When Ru2Co3Ga (Cmmm) is calculated with PET-OMat-S (machine-learned potential), the atomic volume is 12.2 Å3/atom.

We ran HSE06 on Al4CaMg (F-43m) and found that its atomic volume is 20.1 Å3/atom.

We ran PBEsol on Fe2Ni9Pb (P4/mmm) and found that its atomic volume is 11.5 Å3/atom.

When BaHfO8Sb2 (P-3m1) is calculated with r2SCAN, the atomic volume is 17.8 Å3/atom.

We ran r2SCAN on Al2CrNiRh4 (P4/mmm) (remark: doubtful) and found that its atomic volume is 13.2 Å3/atom.

When AuCu5Ge2Mg8 (C2/m) is calculated with BEEF-vdW, the atomic volume is 17.1 Å3/atom.

We ran HSE06 on Cu2CdSnS2Se2 (Amm2) and found that its atomic volume is 23.1 Å3/atom.

When ordered Mg0.25Cd0.75S0.5Se0.5 (R-3m) is calculated with SevenNet-l3i5 (machine-learned potential), the atomic volume is 21.6 Å3/atom.

We ran WC on N2Pb2Sr (P-3m1) and found that its atomic volume is 20.2 Å3/atom.

We ran PET-OMat-S (machine-learned potential) on Ge3Mo5 (I4/mcm) (under an applied pressure of 4 GPa) and found that its atomic volume is 15.0 Å3/atom.

We ran HSE06 on TiV2AlC2 (P63/mmc) and found that its atomic volume is 11.1 Å3/atom.

We ran PET-OMat-S (machine-learned potential) on Pb3Se2SnTe2 (P4/mmm) and found that its atomic volume is 32.2 Å3/atom.